First-principles data

When the (0001) Au$_2$Ga$_2$Sn surface [P6$_3$/mmc] (film thickness 19.1 Å) is calculated with PBEsol, the work function is 4.18 eV.
We ran optB88-vdW on the (0001) BaPb$_3$ surface [R$\bar{3}$m] (film thickness 22.9 Å) and found that its work function is 3.21 eV.
We ran HSE06 on the (1 0 0) Hf$_4$NiGe surface [I422] (film thickness 12.9 Å) and found that its work function is 2.98 eV.
We ran MS-PBEl on the (0 1 0) Ni$_3$Cu$_7$ surface [C2/m] (film thickness 7.1 Å) and found that its work function is 4.60 eV.
We ran r²SCAN+rVV10 on the (1 0 0) WMoC$_2$ surface [Imm2] (film thickness 5.8 Å) and found that its work function is 4.60 eV.
We ran PBEsol on a slab cut parallel to the (10$\bar{1}$0) plane of PtAg$_5$ (approximately 13 Å in thickness, {11-20}-oriented in the parent hexagonal frame, copper in place of the outermost silver) and found that its work function is 4.66 eV.
We ran LDA on a slab cut parallel to the (001) plane of Ir$_2$O$_2$F$_3$ (slab thickness of about 11 Å, indexed in the ordered cell, F atoms nearest the surface replaced with Br) and found that its work function is 6.05 eV.
We ran LDA on Sb substituting for Se (next to 1 Ta and 2 W) in a sheet of TaWS2Se2 (1 in 12) (remark: doubtful) and found that its work function is 5.87 eV.
We ran PBEsol on the (0 0 1) B1 ScAs surface (film thickness 10.8 Å) and found that its work function is 4.35 eV.
When the (1 1 0) Nb$_3$W$_4$Mo surface [P4mm] (film thickness 6.7 Å) is calculated with r2SCAN, the work function is 4.69 eV.
We ran r2SCAN on the (010) surface of Nb2Co3Ag [Ama2] (8.3 Å film) and found that its work function is 4.01 eV.
When the (010) surface of Sc3RhCo2Ge3 [Amm2] (16.6 Å film) is calculated with r2SCAN, the work function is 3.66 eV.